Calculated properties

formula & space group & theory & remark & result \\
\hline
LaMg$_{2}$Ge$_{2}$ & P4/mmm, #123 & r²SCAN & - & intraband plasma frequency 3.88 eV; √⟨v_F²⟩ 6.47 ×10⁵ m/s; ρλ 22.4 ×10⁻¹⁶ Ω m²; plasma frequency along the direction where it is lowest 3.07 eV; maximum plasma frequency 4.22 eV; ρλ product along the best axis 18.8 ×10⁻¹⁶ Ω m² \\
Au$_{7}$In$_{3}$ & P$\bar{3}$c1, #165 & r²SCAN & - & abs. cross section per particle volume (small sphere in water, 400–700 nm) 14 μm²/μm³; abs. cross section per particle volume (small sphere in water, 700–1350 nm) 3.2 μm²/μm³ \\
YbCmTe3 & Cmcm & r2SCAN+rVV10 & - & Bader volume averaged over Yb sites 16.6 Å^3; Bader basin volume averaged over Cm sites 22.0 Å^3; Bader volume averaged over Te sites 40.4 Å^3 \\
NH$_{4}$MgBr$_{3}$ & P6$_{3}$, #173 & r2SCAN+rVV10 & - & energy separation between the two highest valence bands 0.00 eV \\
MgHf$_{3}$Pd$_{4}$ & P4/mmm, #123 & r²SCAN & - & spectral reflectance R(λ) at 450 nm 31 %; spectral reflectance R(λ) at 550 nm 38 %; spectral reflectance R(λ) at 633 nm 51 %; spectral reflectance R(λ) at 650 nm 55 % \\
CaYMo$_{2}$O$_{6}$ & Pm, #6 & r2SCAN+U shifted to the HSE06 gap & - & n(0) 2.32; optical permittivity ε$_{opt}$ 5.38; n(589 nm) 2.22; zero-frequency electronic birefringence Δn(0) 0.240; Δn at 589 nm 0.679; photon energy hν at the 1 per micron onset of direct absorption 1.54 eV \\
CuHgPdO$_{4}$ & Imma, #74 & r²SCAN & - & nearest-neighbour Cu–O distance 1.97 Å; nearest-neighbour Pd–O distance 2.01 Å; nearest-neighbour Hg–O distance 2.22 Å \\
C15H11NOS2 & P-1 & HSE & - & calculated electronic band gap 3.04 eV \\
Sr$_{2}$MgAu$_{4}$Sn$_{3}$ & P$\bar{4}$m2, #115 & r²SCAN & - & unscreened Drude plasma energy 4.80 eV; smallest principal value of unscreened ħω_p 4.74 eV; lowest plasmon energy ħω_pl 11.48 eV; Q$_{LSP}$ (−ε′/ε″) at 633 nm 0.13; solar absorptance of an opaque sample 39 %; visible light transmission (VLT) through a 10 nm film 27 % \\
LuPt2Si2 & I4/mmm & r²SCAN & - & spectral reflectance R(λ) at 450 nm 47 %; spectral reflectance R(λ) at 550 nm 50 %; spectral reflectance R(λ) at 633 nm 54 %; spectral reflectance R(λ) at 650 nm 57 % \\
CaAsF$_{5}$ & P2$_{1}$/c, #14 & r²SCAN & - & calculated direct gap E$_{g}$^dir 5.54 eV \\
La$_{2}$Rh$_{4}$Sn$_{3}$As & P$\bar{4}$m2, #115 & r²SCAN & - & N_4p(E$_{F}$) of As in states/(eV·As atom) 0.17 \\
Rb$_{2}$FeI$_{4}$ & P2$_{1}$, #4 & r2SCAN+U+rVV10 & - & Bader volume averaged over Rb sites 30.4 Å^3; Bader volume averaged over Fe sites 15.7 Å^3; Bader volume averaged over I sites 55.5 Å^3 \\
C$_{7}$H$_{2}$Ag$_{2}$O$_{6}$ & C2/c, #15 & r2SCAN+rVV10 & - & energy separation between the two highest valence bands 0.00 eV \\
YMo16O44 & P1 & r2SCAN+U shifted to the HSE06 gap & - & calculated absorption onset relative to the band gap 0.57 eV; photon energy hν at the 10 per micron onset of direct absorption 1.82 eV; direct contribution to the absorption coefficient at 589 nm 37 per μm; limiting efficiency of a 0.5-micrometre-thick solar cell based on the direct absorption spectrum 18.1 % \\
SmPd3S4 & Pm-3n, cubic & r²SCAN & - & bulk modulus B$_{0}$ 114 GPa \\
GaSn$_{2}$Bi & R3m, #160 & r2SCAN+rVV10 & - & elastic tensor component C$_{11}$ 64.8 GPa; elastic tensor component C$_{12}$ 38.4 GPa; elastic tensor component C$_{13}$ 48.5 GPa; elastic tensor component C$_{33}$ 81.3 GPa; elastic tensor component C$_{44}$ 24.9 GPa; elastic tensor component C$_{14}$ -5.9 GPa \\
Heusler MgNi$_{2}$Sb & - & r²SCAN & metallic, and in good metals electrons carry most of the heat & Wiedemann–Franz electronic thermal conductivity at 300 K 38 W/(m K); bulk-to-shear modulus ratio 2.79; longitudinal acoustic velocity 4.97 km/s; transverse elastic wave velocity v$_{t}$ 2.45 km/s; mean acoustic wave velocity 2.75 km/s; Θ$_{D}$ 337 K; minimum lattice thermal conductivity κ$_{min}$ 0.93 W/(m K) \\
Mg4Ag2Au & R-3m & r²SCAN & - & bulk modulus B$_{0}$ 61 GPa \\
Sc$_{2}$CoGeSi & C2/m, #12 & r²SCAN & - & calculated electronic band gap 0.00 eV \\
Ca2MgNiGa6 & P-3m1 & r²SCAN & - & real part of the dielectric constant at a wavelength of 633 nm -2.3; imaginary part of the dielectric function at 633 nm 15 \\
RbKCuBr4 & P21/m, monoclinic & r2SCAN+rVV10 shifted to the HSE06 gap & - & calculated absorption onset relative to the band gap 0.02 eV; photon energy hν at the 10 per micron onset of direct absorption 1.90 eV; direct contribution to the absorption coefficient at 589 nm 6.3 per μm; limiting efficiency of a 0.5-micrometre-thick solar cell based on the direct absorption spectrum 25.6 % \\
CsCaAsO$_{4}$ & P2$_{1}$/m, #11 & r2SCAN shifted to the HSE06 gap & - & photon energy hν at the 1 per micron onset of direct absorption 6.16 eV; calculated absorption onset relative to the band gap 0.38 eV; photon energy hν at the 10 per micron onset of direct absorption 6.91 eV; direct contribution to the absorption coefficient at 589 nm 0.00 per μm; limiting efficiency of a 0.5-micrometre-thick solar cell based on the direct absorption spectrum 0.0 % \\
In$_{2}$GaSn & P4/mmm, #123 & r²SCAN & - & Ga 4p electron count per atom (filled states) 1.7; occupied Ga 4p band centre relative to E$_{F}$ -3.71 eV; Sn 5s electron count per atom (filled states) 1.5; occupied Sn 5s band centre relative to E$_{F}$ -6.49 eV; Sn 5p electron count per atom (filled states) 2.2; occupied Sn 5p band centre relative to E$_{F}$ -3.25 eV \\
RbK3Cd2Sn2 & Pm & r²SCAN & - & Sn 5s electron count per atom (filled states) 1.7; centre of gravity of the occupied Sn 5s states with respect to the top of the valence band -6.42 eV; Sn 5p electron count per atom (filled states) 3.9; centre of gravity of the occupied Sn 5p states with respect to the top of the valence band -1.11 eV \\
K2Be3SiAs4 & C222 & HSE & - & calculated direct gap E$_{g}$^dir 1.52 eV; calculated SOC-corrected band gap 1.41 eV; calculated SOC-corrected minimum direct gap 1.41 eV \\
K$_{2}$PuI$_{4}$Cl$_{2}$ & C2/m, #12 & r2SCAN+U & - & Pu spin moment magnitude (with SOC) 3.85 Bohr magnetons \\
(H3O)AsF6 & P-1 & r2SCAN+rVV10 & - & calculated electronic band gap 6.29 eV \\
Mg$_{2}$Cu$_{2}$In & C2/m, #12 & r²SCAN & - & average Bader charge of Mg 1.54 e; average Bader charge of Cu -1.18 e; average Bader charge of In -0.73 e \\
Li$_{2}$MnGeCl$_{6}$ & R3, #146 & r2SCAN+U & - & electron effective mass 3.00 m_e \\
LaYRh$_{4}$ & F$\bar{4}$3m, #216 & r²SCAN & - & spectral reflectance R(λ) at 450 nm 56 %; spectral reflectance R(λ) at 550 nm 59 %; spectral reflectance R(λ) at 633 nm 69 %; spectral reflectance R(λ) at 650 nm 68 % \\
Sr4Ce3NpN8 & R-3m & r²SCAN & - & volume per atom 17.0 Å³/atom \\